| formula | symmetry | case | functional | remark | lowest ω_opt(Γ) (< 0 if imaginary) [cm-1] |
|---|---|---|---|---|---|
| O3 Rh2 | R3̄c, rhombohedral | under biaxial strain of +2% in the (0001) plane | DFT (PBEsol) | - | 198.0 |
| S3 W1 | Pm3̄m, cubic | under biaxial strain of -1.2% in the (111) plane | r2SCAN meta-GGA | doubtful | -55.34 |
| TiSiO4 | Cmmm | - | revPBE | - | -30.98 |
| O2 Sn1 | P4₂/nmc, tetragonal | same cell size and shape as ZrO₂ | PET-OMat-S (machine-learned potential) | - | -79.64 |
| Ti2Nb2VN5 | R3m | - | MACE-MPA-0 (machine-learned potential) | - | 94.22 |
| Al1 As1 Ga1 Sb1 | Pmm2, orthorhombic | under biaxial strain of -2% in the (001) plane | DFT (PBE) | - | 63.76 |
| RbH2PO3Te | Cm | - | MACE-MPA-0 (machine-learned potential) | - | 52.28 |
| Bi1 Mg3 Sb1 | P3m1, trigonal | under biaxial strain of -1.6% in the (0001) plane | MACE-MPA-0 (machine-learned potential) | - | 56.87 |
| Ge2 Si1 | I4̄m2, tetragonal | under biaxial strain of +1% in the (001) plane | DFT (PBEsol) | - | 79.46 |
| hcp Pd | P6₃/mmc, hexagonal | - | DFT (PBEsol) | - | 68.87 |
| C1 Ge3 | P3m1, trigonal | - | PET-OMAD-S (machine-learned potential) | - | 27.81 |
| Be1 Si1 Zr1 | P6₃/mmc, hexagonal | under biaxial strain of -3% in the (112̄0) plane | PET-MAD-S 1.6 (machine-learned potential) | - | 190.9 |